Si: silicon with 2 Si added, in charge state +2, structure 15f3ba | PBEsol | energy difference ΔE with respect to the starting configuration -0.85 eV